Simulation summary

When B₁₆Ni₈O₄₈SiSn₇ in R3̄, rhombohedral is calculated with r2SCAN+U, the formation energy is -2.23 eV per atom.

We ran r2SCAN on ThRu2Si2 in I4/mmm and found that its formation energy is -0.99 eV per atom.